{"compound": "fluorinated wurtzite ZnO(10-10), with 11.9 F per nm²", "system": "Cl atom (in ClMoO2; bonded to Mo) of reacted MoO2Cl2 (split into ClMoO2 (on F, O and Zn) and Cl (on Zn)), coverage 0.75 per nm²", "method": "r2SCAN ΔSCF on r2SCAN+rVV10 geometries", "remark": "not checked against measurements; the surface is metastable, as it has a lower form; other products may be lower", "EB(Cl 2p3/2) − EB(Cl 2p3/2, Cl bonded to Mo in MoO2Cl2 gas) [eV]": -0.74, "Cl 2p3/2 binding-energy shift excluding final-state relaxation, relative to Cl bound to Mo in gaseous MoO2Cl2 [eV]": 0.56, "final-state contribution to the Cl 2p3/2 core-level shift relative to Cl bonded to Mo in gas-phase MoO2Cl2 [eV]": -1.30}
{"compound": "Ru(0001)-(2×2) with 0.25 ML of O in hcp sites", "system": "Hf atom (bonded to H and 12 C) of intact adsorbed HfCp2Me2, at a coverage of 0.99/nm²", "method": "r2SCAN ΔSCF on r2SCAN+rVV10 geometries", "remark": "not checked against measurements; at best metastable, as a reacted form is lower; less sure for a transition metal in a compound", "core-level Hf 4f7/2 binding-energy shift (relative to Hf bonded to 12 C in gaseous HfCp2Me2, after adding the adsorbate-free surface's work function) [eV]": 0.21, "initial-state part of the Hf 4f7/2 shift (relative to Hf bonded to 12 C in gaseous HfCp2Me2, after adding the adsorbate-free surface's work function) [eV]": 2.21, "final-state (screening) part of the Hf 4f7/2 shift (relative to Hf bonded to 12 C in gaseous HfCp2Me2, after adding the adsorbate-free surface's work function) [eV]": -2.00}
{"compound": "gaseous BMe3(PH3)", "system": "name: trimethyl(phosphine)boron", "method": "B2GP-PLYP-D3(BJ)//ωB97X-D3(BJ)", "remark": "not checked against measurements", "adiabatic ionisation potential (AIP) [eV]": 8.63}
{"compound": "amorphous multicomponent oxide with In, Ga and Zn cations in a mole ratio of 1:4:1", "system": "In atom (bonded to 5 O; 2.69 Å from the defect) at an O vacancy holding two H (charge +2; as one H on metal and a hydroxyl; the missing O was bonded to 3 Ga; nearest metals Ga at 1.8 Å, Ga at 2.4 Å, Ga at 2.8 Å, Ga at 2.9 Å and Ga at 3.1 Å)", "method": "LAK on r2SCAN geometries", "remark": "such values missed their lab check, which had only other elements; a learned potential made the glass", "¹¹⁵In quadrupolar coupling constant C_Q [MHz]": -235}